Formula, System, Functional, Remark, O 1s BE shift vs. mean O BE of the defect-free film [eV]
amorphous InGaZnO4, "O atom (neighbours Ga at 1.85 Å (which has 4 O), Zn at 1.94 Å (4 O), Ga at 1.95 Å (5 O)), pristine, quenched model 8", r2SCAN ΔSCF, not checked against measurements; a learned potential made the glass, -0.45